Simulation summary

GGA-PBEsol predicts that the (100) surface plane of Mg5Pt3 (space group I4/mcm) (10.2 Å thick) (remark: doubtful) has a density of states within about 0.2 eV of the Fermi energy of 0.393 states/eV per atom.
r²SCAN gives Cr2GaN (space group R3m) a density of states within about 0.2 eV of the Fermi energy of 0.490 states/eV per atom, an avg. Fermi velocity vF of 2.815 10⁵ m/s and a spin polarization near the Fermi level of 14.68 %.